Crystal; Theory; Remark; Em^vac along [1-10] for Rh [eV]; Em^vac along [33-2] for Rh [eV]; Em^SIA along [1-10] for Rh [eV]; Em^SIA along [33-2] for Rh [eV]
Rh self-diffusion along the Σ11 (113)[1-10] symmetric tilt grain boundary in fcc Rh; DFT-r2SCAN; this method missed its lab check; 0.77; 1.69; 0.66; 0.93